Computed values

With r2SCAN+U, we obtain for monoclinic CaMo$_{2}$O$_{2}$(PO$_{4}$)$_{2}$ (C2/c) a volume of 12.0 Å³/atom.

Calculations on orthorhombic Pt$_{2}$TlSn (Pmmn) with r²SCAN yield a volume of 21.0 Å³/atom.